DFT results

pyrochlore-type Am$_{2}$Zr$_{2}$O$_{7}$ by r2SCAN -> effective mass of electrons 9.80 m₀
Na$_{3}$Fe$_{2}$S$_{4}$ in Pnma, #62 by r2SCAN -> effective mass of electrons 9.60 m₀
RbC$_{2}$AsO$_{6}$ in C2/c, #15 by r2SCAN -> effective mass of electrons 6.00 m₀
CdRu$_{2}$O$_{6}$ in P-31m, #162 by r2SCAN -> effective mass of electrons 1.30 m₀
Cs$_{4}$CmO$_{4}$ in C2/m, #12 by r2SCAN+rVV10 -> effective mass of electrons 11.00 m₀
BiFeO$_{3}$ in R3m, #160 by r2SCAN+U -> effective mass of electrons 2.20 m₀
Ba2Ti3Ir4O18 in P21/c by r2SCAN -> effective mass of electrons 11.00 m₀
RbIO3 in Pmn21 by r2SCAN -> effective mass of electrons 0.56 m₀
C$_{11}$H$_{16}$BrClNOPt in P-1, #2 by r2SCAN+rVV10 -> effective mass of electrons 4.30 m₀
C$_{16}$H$_{18}$Br$_{2}$N$_{2}$Zn in P2$_{1}$/m, #11 by r2SCAN+rVV10 -> effective mass of electrons 5.30 m₀
CsAuSnS$_{3}$ in C2/m, #12 by r2SCAN+rVV10 -> effective mass of electrons 0.48 m₀
La$_{3}$CI$_{5}$ in P-1, #2 by r2SCAN+rVV10 -> effective mass of electrons 1.50 m₀